Calculated properties

Crystal  Space group  Case  Functional  Remark  Result
VAl2W3  P4/mmm, tetragonal  -  MACE-MPA-0 (machine-learned potential)  -  E_form 0.09 eV atom⁻¹
HfTaB4  P6/mmm  -  HSE06  -  average DOS within approximately ±0.2 eV of the Fermi level 0.176 states/eV per atom
HfMoS3Te  P3m1  +0.8% biaxial strain in the (0001) plane  rVV10  -  lowest optical phonon frequency at Γ (imaginary shown as negative) 22.17 cm^-1
CoAl  P6/mmm, hexagonal  -  HSE06  -  mean atomic volume 14.8 Å^3/atom
Ba3As2P4N8O6  P-1, triclinic  -  r2SCAN  doubtful  hole effective mass m_h* harmonically averaged over directions 1.550 m₀
Lu4TeS5  Pm, monoclinic  -  HSE06  -  calculated band-gap energy 1.38 eV
ScCu2AlO4  P-3m1, trigonal  -  PBEsol  -  m_e* 0.60 m₀
IrAgZn4Si2  P-6m2, hexagonal  -  HSEsol  -  average DOS within approximately ±0.2 eV of the Fermi level 0.197 states/eV per atom
AlNb2GaSb2  P-4m2, tetragonal  -  mBEEF  -  mean atomic volume 18.8 Å^3/atom
Zr2TiS3H3Br3  Cm, monoclinic  -  DD-r2SCANH  -  calculated band-gap energy 2.52 eV
Ag2NaInBr4  P2/m, monoclinic  constrained to the K2NaInBr4 lattice  HSE06  -  calculated band-gap energy 2.94 eV
InBr2  C2/m, monoclinic  -  rVV10  without LO-TO splitting  highest phonon wavenumber at q = 0 (without LO–TO splitting) 226 cm^-1